Simulation summary

Q: What does MACE-MPA-0 (machine-learned potential) give for Ba2Ga2O5 (space group Imma, no. 74)?
A: The ΔE_f is -2.3 eV atom⁻¹.

Q: What does PET-OMAD-S+D3(BJ) (machine-learned potential) give for C2H6IAs (space group Pbca, no. 61)?
A: The lowest zone-center optical phonon frequency (negative if imaginary) is -152.8 cm-1.